When Ge1 Si7 (R-3m) (biaxial ε$_∥$ = +2.4%, (0001) plane) is calculated with GFN1-xTB (tight binding), the mean atomic volume is 24.2 Å3/atom.

When cadmium indium selenide (P-42m) is calculated with B3LYP, the mean atomic volume is 31.3 Å3/atom.

When C3 N6 Sc2 (R-3c) (2.5 GPa) is calculated with DFT (PBEsol), the mean atomic volume is 13.0 Å3/atom.

We ran MEAM (force field) on Fe$_9$Co$_2$Ni intermetallic (P4/mmm) and found that its Hill shear modulus is 72.10 GPa, its E$_{VRH}$ is 191.9 GPa, its C11 is 332.3 GPa, its C12 is 74.49 GPa, its C13 is 164.4 GPa and its C33 is 233.2 GPa.

We ran HSE06 hybrid DFT on Sc$_5$Cu$_4$Al intermetallic (P4/mmm) ([100] axis strained by +4.5%, remaining dimensions unchanged) and found that its calculated band gap is 0.00 eV.

We ran PET-OMat-S+D3(BJ) (machine-learned potential) on magnesium mercury cadmium selenide (Mg$_2$HgCdSe$_4$) (P31m) and found that its Hill shear modulus is 14.44 GPa, its E$_{VRH}$ is 39.43 GPa, its highest Γ-point phonon frequency of the simulation cell is 306.7 cm⁻¹, its energy relative to the P3m1 ordering is 0.457 meV atom⁻¹, its Poisson's ratio (Voigt–Reuss–Hill average) is 0.365 and its longitudinal wave speed c$_L$ in a polycrystal is 3.646 km s⁻¹.

We ran DFT-LDA on Cs$_2$MgPb intermetallic (Cmcm) (remark: doubtful: the gap is so narrow that the bands may be crossed or inverted) and found that its calculated minimum direct band gap is 0.078 eV.

When As1 Bi1 Pb1 Se5 (P-1) is calculated with r2SCAN meta-GGA, the directionally averaged hole effective mass (harmonic mean) is 0.738 m_0, the Hill shear modulus is 12.10 GPa, the E$_{VRH}$ is 28.74 GPa, the Poisson's ratio (Voigt–Reuss–Hill average) is 0.187 and the longitudinal wave speed c$_L$ in a polycrystal is 2.247 km s⁻¹.